Computed values

rev-vdW-DF2 run on CH3CCH adsorbed on Al/Ru-terminated RuAl(110) (remark: this method missed its lab check) finished: adsorption energy E_ads (negative = bound) = -3.05 eV, energy of formation from CH4(g) and H2(g) = 1.79 eV
HSE run on diamond cubic Si in Fd-3m, As on Si's site next to Se on Si's site, in its lowest form at each charge finished: (1+/0) defect level above the top of the valence band = 0.99 eV, ∂(ε(+1/0) − E_VBM)/∂P = -7 meV/GPa, pressure coefficient of E_C − ε(+1/0) = -11 meV/GPa
rev-vdW-DF2 run on unpassivated (110) face of rutile-structured TiO2, ordered monolayer of the carboxylic acid C12H24O3 (R-COOH → RCOO* + H*, R = 11-hydroxyundecyl, H* on a surface anion), packing density 3.49 molecules/nm², 2 per supercell (remark: this kind of calculation missed its lab check; sensitive to the slab's thickness; such changes were mostly too negative) finished: change in work function after coating, taken as the vacuum-level step with band bending neglected = -1.02 eV
harmonic transition-state theory on rev-vdW-DF2 run on reaction Cu(hfac)(cod)* → Cu(CF3C(O)CC(CF3)O)(cod)* + H* on Al-terminated θ-CuAl2(001) precovered with 3.8 C2H5 per nm², 1.83 nm² cell, cod: 1,5-cyclooctadiene, hfac: hexafluoroacetylacetonate (remark: this method missed its lab check on clean surfaces' barriers; the surface itself rearranges; the layer rearranges into a higher form than its reference, and a lower one may exist; may be too fast, as any rise to the separated fragments isn't counted) finished: log10 of the reactive sticking coefficient at 300 °C, neglecting site blocking by the layer = -6.3
r²SCAN run on baddeleyite-type HfO2, Mg_Hf–Zr_Hf center, charge 0, atom: Zr with 7 O at 2.04 to 2.27 Å, part of the defect finished: ground-state Bader charge of Zr = 2.65 e
rev-vdW-DF2 run on a 4-layer stack of GaS in AbbA BccB AbbA BaaB stacking, sites lettered from the bottom, anions in capitals (remark: not checked against measurements) finished: a (constrained to the monolayer lattice constant a_ML) = 3.600 Å, potential step ΔV (upper minus lower vacuum) = 1.0 mV, vertical 2D polarization (up is positive) = 0.009 pC/m
binary-encounter-Bethe (BEB) theory on G0W0 levels//ωB97X-D3(BJ) run on gaseous Hf(NMe2), name: (dimethylamido)hafnium (remark: not checked against measurements) finished: Maxwellian electron-impact ionization rate coefficient at T_e = 2 eV = 3.5e-15 m³/s, Maxwellian electron-impact ionization rate coefficient at T_e = 3 eV = 1.4e-14 m³/s, Maxwellian electron-impact ionization rate coefficient at T_e = 5 eV = 5e-14 m³/s, Maxwellian electron-impact ionization rate coefficient at T_e = 10 eV = 1.6e-13 m³/s
ωB97M-V//ωB97X-D3(BJ) run on gas-phase dissociation GeCl2(NMe2)⁺ → GeCl2 + NMe2⁺ (rearranged) (remark: not checked against measurements; the ion is at best metastable) finished: reaction energy for dissociation at 0 K = -0.46 eV
r²SCAN run on HfN in Fm-3m, free-standing 0.48 nm thick (110) film, 3 atomic layers, 300 K, current along [001] (remark: not checked against measurements; magnetic here, unlike the bulk, perhaps spuriously) finished: G_ball/W = 2.82 G₀/nm, ballistic Landauer conductance per cross-sectional area G/A = 0.457 ×10¹⁵ S/m², ballistic conductance per area normalized to the bulk value = 0.427, CRTA conductivity divided by the bulk value at identical τ = 0.194, ratio of majority-spin to total ballistic conductance = 54 %
ωB97X-D3(BJ) run on gaseous MnCp(CO)(OH2)⁺, sextet, cation of: aqua(carbonyl)(cyclopentadienyl)manganese finished: charge on the Mn atom from Hirshfeld population analysis (HPA) = 0.45 e, net Hirshfeld charge on the C₅H₅ ligand = 0.04 e, Hirshfeld charge of the carbonyl ligand = 0.24 e, q_Hirsh(H₂O) = 0.27 e, Hirshfeld spin population on the Mn atom = 4.53, sum of Hirshfeld atomic spin populations over the Cp ligand = 0.31
HSE06 on r2SCAN geometries run on a-Ga-Zn-O (cation ratio Ga:Zn = 1:2), Zn atom (bonded to 4 O; 3.13 Å from the defect) at an O vacancy (charge +2; the missing O was bonded to 2 Ga and 2 Zn; nearest metals Zn at 2.1 Å, Ga at 2.2 Å, Ga at 2.5 Å, Zn at 2.6 Å and Zn at 3.1 Å) (remark: such values missed their lab check; a learned potential made the glass; includes a lasting rearrangement of the glass) finished: ⁶⁷Zn quadrupole coupling constant (C_Q) = 24.0 MHz
r²SCAN run on lead at the [1-10] tilt Σ3 (112) symmetric coincidence-site-lattice grain boundary in BCC Mo, Mo substitutional site, 1.4 Å off the boundary plane, 1 solute/0.73 nm² (remark: this method missed its lab check) finished: dopant or impurity segregation energy, bulk Mo substitutional site as zero (negative if trapped) = -0.40 eV
PBEsol ΔSCF on r2SCAN+rVV10 geometries run on am-Al2O3 with a surface F concentration of 7.2 at./nm², surface Al atom (bonded to 2 F and O, and to Cl of the adsorbate; 0.2 Å above the adsorbate-free surface's top heavy atom) beside reacted SiHCl3 (split into Cl2HSi (on O) and Cl (on Al)), adsorbate coverage of 0.90 per nm² (remark: its lab check passed, but had no case like this; one small patch, and a learned potential made the glass; the surface is metastable, as it has a lower form; other products may be lower) finished: aluminum 2p3/2 core-electron binding energy shift (ΔCEBE) from the same level in the substrate = -0.33 eV
G0W0@ωB97X-D3(BJ)//ωB97X-D3(BJ) run on gaseous ScCl2(NMe2), name: dichloro(dimethylamido)scandium (remark: not checked against measurements) finished: vertical ionization energy from occupied level 1 (counted from the HOMO, degenerate levels as one) = 9.2 eV, vertical ionization energy from occupied level 2 (counted from the HOMO, degenerate levels as one) = 11.4 eV, vertical ionization energy from occupied level 3 (counted from the HOMO, degenerate levels as one) = 11.5 eV, vertical ionization energy from occupied level 4 (counted from the HOMO, degenerate levels as one) = 11.7 eV, vertical ionization energy from occupied level 5 (counted from the HOMO, degenerate levels as one) = 12.1 eV, vertical ionization energy from occupied level 6 (counted from the HOMO, degenerate levels as one) = 12.1 eV
r2SCAN with half a core hole run on a-In-Ga-O (cation ratio In:Ga = 3:1), O atom (neighbours Ga at 1.81 Å (which has 4 O), In at 2.09 Å (6 O), In at 2.13 Å (5 O)), defect-free, melt-quenched sample 6, broadened by 1 eV, energy scale aligned to the experimental peak of ZnO (remark: such values missed their lab check; a learned potential made the glass) finished: position of the 5th of 5 absorption peaks at the O K edge = 547.0 eV
PBEsol on r2SCAN geometries run on added Sb atom in a-Ta40W35Si25, relaxation started from the biggest holes in the network, averaged over sites (remark: not checked against measurements; a learned potential made the glass; an estimate, as the glass settled further at some sites) finished: dissolution energy relative to bulk Sb = 1.63 eV